DFT results

Crystal; Symmetry; Case; Method; Remark; Result
BaPbTa2O6; P4/mmm; -; MS2; -; density of states within about 0.2 eV of the Fermi level 0.341 states/eV per atom
W2FeB2; P4/mbm; -; LDA; -; "density of states within about 0.2 eV of the Fermi level 0.558 states/eV per atom; spin polarisation near the Fermi level -47.37 %; largest spin moment on one atom 1.384 μB; orbital moment of the most magnetic element 0.119 μB"
SnPt2SSe5; P3m1; -; TM; -; density of states within about 0.2 eV of the Fermi level 0.102 states/eV per atom
Au8Ag; I4/mmm; -; r2SCAN; -; density of states within about 0.2 eV of the Fermi level 0.258 states/eV per atom
Cu3Ni; P4/mmm; -; vdW-DF-cx; -; "density of states within about 0.2 eV of the Fermi level 0.582 states/eV per atom; mean Fermi velocity 4.836 10⁵ m/s"
HfNb3Mo2Ge4; Amm2; -; LDA; -; density of states within about 0.2 eV of the Fermi level 0.601 states/eV per atom
simple cubic arsenic; -; -; r2SCAN; -; "density of states within about 0.2 eV of the Fermi level 0.389 states/eV per atom; mean Fermi velocity 17.10 10⁵ m/s"
L10 VRh; -; +3.38% shear deformation between [110] and [001]; LDA; -; "density of states within about 0.2 eV of the Fermi level 1.061 states/eV per atom; mean Fermi velocity 4.520 10⁵ m/s; energy relative to the unstrained cell 6.558 meV/atom; shear stress 4.795 GPa"
FePd2Co2Pt4; Cm; with the lattice vectors of FeCu2Co2Pt4; BEEF-vdW; -; "density of states within about 0.2 eV of the Fermi level 0.890 states/eV per atom; spin polarisation near the Fermi level -37.44 %; largest spin moment on one atom 2.993 μB"
Pb2Cd3SeTe4; I4mm; at 4.5 GPa; r2SCAN; -; density of states within about 0.2 eV of the Fermi level 0.162 states/eV per atom
TaCoIr; Cmcm; with the lattice vectors of TaCoNi; vdW-DF; -; density of states within about 0.2 eV of the Fermi level 0.778 states/eV per atom
ZrHf4Co; P4/mmm; with the lattice vectors of ZrTi4Co; HSE06; -; density of states within about 0.2 eV of the Fermi level 0.644 states/eV per atom
TiRh7; Fm-3m; +2% (110) biaxial strain; r2SCAN; doubtful: the k-mesh, or the interpolation on it, may be too coarse; density of states within about 0.2 eV of the Fermi level 0.900 states/eV per atom
Rb2N2F; C2/m; -; LDA; -; density of states within about 0.2 eV of the Fermi level 0.436 states/eV per atom
MnP-type zirconium monotelluride; Pnma; at 1 GPa; MS-PBEl; -; density of states within about 0.2 eV of the Fermi level 0.396 states/eV per atom
Rh5TlAl4; P4/mmm; +1.2% shear deformation between [100] and [001]; r2SCAN; -; "density of states within about 0.2 eV of the Fermi level 0.256 states/eV per atom; energy relative to the unstrained cell 0.257 meV/atom; shear stress 0.501 GPa"